Task: estimate the r2SCAN ΔSCF on r2SCAN+rVV10 geometries result for a surface W atom (bonded to H and 10 W; level with the adsorbate-free surface's top heavy atom; one of 2 alike) beside reacted MeSH (split into CH3S (on W) and H (on W)) on bare W(110) (coverage 0.88 per nm²) (remark: its lab check passed, but had no case like this; other products may be lower).
Answer: core-level W 4f7/2 binding energy (from the Fermi level, calibrated to one measured line) 31.20 eV, core-level W 4f7/2 binding-energy shift (relative to the substrate's own line) -0.19 eV, initial-state part of the W 4f7/2 shift (relative to the substrate's own line) -0.05 eV and final-state (screening) part of the W 4f7/2 shift (relative to the substrate's own line) -0.14 eV